First-principles data

At the TASK level, an O vacancy near the interface of amorphous HfO2 on amorphous In2O3 (0.7 Å into the amorphous HfO2 from interface 2, at a site bonded to 2 Hf + 2 In) (remark: one site in one model; one charge is only metastable; a nearby site is lower; a lower state of another sort isn't counted; not converged with the cell's size; a lower structure may be missing; the same calculation in HSE06 missed its lab check) shows a +2/0 trap level above the valence band edge of amorphous In₂O₃ of 3.09 eV.